Calculated properties

Li3N in Pm-3m, +2% uniaxial strain along [001] / r²SCAN / E(ε) − E(0) 1.294 meV/atom / longitudinal stress in uniaxial tension (+) or compression (−) 2.251 GPa
PtLaSbO$_{6}$ in P312, #149 / GGA-PBEsol / computed E$_{gap}$ 2.34 eV